Q: What does r²SCAN+rVV10 give for Sr2CaScSe4 (P2/m)?
A: The EFG tensor eigenvalue V_zz for Ca is 0.52 ×10²¹ V/m², the asymmetry parameter η of the Ca EFG tensor is 0.30, the magnitude of the Ca quadrupole coupling constant is 0.511 MHz, the highest nuclear quadrupole resonance frequency of calcium is 0.108 MHz, the EFG tensor eigenvalue V_zz for Sc is -0.21 ×10²¹ V/m² and the asymmetry parameter η of the Sc EFG tensor is 0.79.

Q: What does r2SCAN meta-GGA give for orthorhombic ordered LaGe0.25Si0.75 (Pmm2)?
A: The ρλ along the worst axis is 61.5 ×10⁻¹⁶ Ω m² and the current spin polarization is 1 %.

Task: estimate the r2SCAN meta-GGA result for tetragonal Ti4NiCu (P4/mmm).
Answer: bulk modulus 141 GPa

Task: estimate the r2SCAN meta-GGA result for KYP2O7 (P21/c).
Answer: hull distance 10 meV/atom, cohesion energy 5.78 eV atom⁻¹ and ρ_calc 2.92 g/cc

Task: estimate the r2SCAN meta-GGA result for HT-YbPdSb.
Answer: rigidity modulus 36.4 GPa, elastic modulus 95.7 GPa, Poisson's ratio ν 0.32, ρ_calc 10.1 g/cc, modulus of hydrostatic compression 84.7 GPa and elastic anisotropy (universal index) 0.24

Q: What does r²SCAN+rVV10 give for monoclinic Sn2TaSe6 (C2/m)?
A: The average imaginary part of the interband relative permittivity (800–2500 nm) is 6.3.

Q: What does r²SCAN+rVV10 give for cubic Ba4TiP4 (P-43n)?
A: The bulk modulus is 45 GPa.

Task: estimate the r2SCAN meta-GGA result for Ca4Cu (C2/m).
Answer: ρλ along the worst axis 24.5 ×10⁻¹⁶ Ω m²